LiCa4AuSi2(211) [I4/mcm, #140] by r2SCAN → surface energy 0.63 J/m²
Nb15Al3Sn2 [P42/m, #84] by r2SCAN → volume 17.9 Å³ per atom
Al2CO5 [P2, #3] by r²SCAN+rVV10 → volume 10.4 Å³ per atom
NiFe3O5F [P21, #4] by r²SCAN+U → density 5.26 g/cm³, energy above competing phases 31 meV/atom
Al6B [Cmcm] by r2SCAN → calculated band gap 0.00 eV
Li2V(PO4)F2 [P21/c, #14] by r²SCAN+U (remark: the magnetic order is undecided) → largest atomic moment 1.52 μB, magnetisation 0.21 T, lead of parallel spins over the best other order 0.0 meV per magnetic atom
Al4Si2C5 [R-3m, #166] by r²SCAN+rVV10 → calculated least direct gap 2.19 eV
Cu5MgO8 [I-4m2] by r²SCAN+U → net moment 0.00 μB per atom